Within DFT (r2SCAN), Ba2VH6 [Fm-3m] is found to have a maximum magnetic moment on an individual atom of 1.70 Bohr magnetons, a saturation magnetic polarisation J$_{s}$ of 0.00 T and an energy change from FM to the most stable non-FM ordering of -12 meV per magnetic atom.

Within r2SCAN+U, FeO$_{6}$SbZr [P312] is found to have a maximum magnetic moment on an individual atom of 4.02 Bohr magnetons, a saturation magnetic polarisation J$_{s}$ of 0.00 T and an energy change from FM to the most stable non-FM ordering of -3 meV per magnetic atom.